Formula & Symmetry & Case & Theory & Remark & Result \\
\hline
orthorhombic Ir$_{2}$Co$_{3}$PtAl$_{2}$ & Pmmm & +0.5% (001) biaxial strain & r²SCAN & - & computed bandgap energy 0.0 eV \\
RbLiHgSe2 & I-4m2 & - & r²SCAN & - & volume 27 Å³/atom \\
pyrite-type PbO$_{2}$ & - & under biaxial strain of +1% in the (001) plane, other dimensions fixed & GGA-PBEsol & - & strain energy per atom 2.196 meV per atom; mean biaxial stress (tension positive) 3.162 GPa \\
tetragonal Rb$_{3}$NbO$_{8}$ & I-42m & - & GGA-PBEsol & - & wavenumber of the lowest-lying optical phonon at the Brillouin zone centre (negative if imaginary) 32.78 cm^-1; mean electronic dielectric constant ε$_{∞}$ 2.836; static refractive index n(0) averaged over directions 1.684; birefringence (n$_{e}$ − n$_{o}$) -0.010 \\
rhombohedral Hf$_{2}$Mn$_{3}$Ir & R-3m & 120° spin structure & DFT-LDA & doubtful & energy relative to the solution from a ferromagnetic initial guess -2.036 meV per Mn atom \\
rhombohedral B$_{2}$Al$_{5}$P$_{7}$ & R3m & pressure: 4 GPa & r²SCAN & - & volume 17 Å³/atom \\
tetragonal TaNb$_{2}$Mo$_{3}$ & I4/mmm & 56% unlike-species pairs, I4/mmm ordering & r2SCAN+SOC & - & near-Fermi-level density of states (DOS, window half-width ≈ 0.4 eV) 0.694 states/eV per atom \\
YAu4Cu2 & I4/mmm & - & r²SCAN & - & optical reflectance for 589 nm light 62.99 %; n at 589 nm 2.025; extinction coefficient k at 589 nm 3.568; n at 193 nm 1.207; extinction coefficient k at 193 nm 1.824 \\
tetragonal GdSc$_{2}$ZnN & P4/mmm & - & HSE & - & computed bandgap energy 0.0 eV \\
C22H14N2 & P21/c & at 4 GPa & rVV10 & - & hole effective mass (harmonic mean over directions) 1.579 m0 \\
monoclinic TaNb$_{4}$ & C2/m & keeping the ZrNb$_{4}$ lattice & r²SCAN & - & average nearest-neighbour interatomic distance 2.867 Å; average Ta-site bond length (14 nearest neighbors) 3.091 Å \\
orthorhombic Ti$_{4}$Mn$_{3}$Ru & Pmmm & -0.8% (001) biaxial strain & r²SCAN & doubtful & net magnetization 0.3 Bohr magnetons per atom \\
trigonal Ti$_{2}$N$_{2}$O & P-3m1 & - & r²SCAN & - & formation energy from the elements -2.0 eV per atom \\
cubic Cd$_{3}$Zn & Fm-3m & - & GGA-PBEsol & - & volume 20 Å³/atom \\
In3IrO6 & R-3 & - & HSE & - & computed bandgap energy 1.2 eV \\
triclinic C$_{4}$H$_{5}$N$_{3}$Se & P-1 & keeping the C$_{4}$H$_{5}$N$_{3}$S lattice & DFT-LDA & doubtful & hole effective mass (harmonic mean over directions) 3.003 m0 \\